Formula & Symmetry & Functional & Result \\
\hline
Mn2CeSi2 & I4/mmm, tetragonal & DFT (r2SCAN) & formation energy from the elements -0.61 eV per atom \\
Cd2P2O7 & P-1, triclinic & r²SCAN+rVV10 & magnetization M 0.00 Bohr magnetons per atom \\
Cu13Pd2(-211) surface & P-1, triclinic & DFT (r2SCAN) & surface energy 1.52 J m⁻² \\
Al2Lu6C(100) surface & P4/mmm, tetragonal & r²SCAN+rVV10 & surface energy 1.43 J m⁻² \\